Calculated properties

InGa2BSb3P (Cm), +1% biaxial strain in the (010) plane; CAM-B3LYP; V/N: 25.6 Å^3/atom
CaNi2As2 (I4/mmm); HSE06 (remark: doubtful: it includes the strain energy of another functional's geometry); E_f: -0.73 eV/atom
CdPt5P (P4/mmm); HSEsol; V/N: 15.2 Å^3/atom
InGaAl2N4 (P-42m); PET-OMat-S (machine-learned potential); V/N: 12.1 Å^3/atom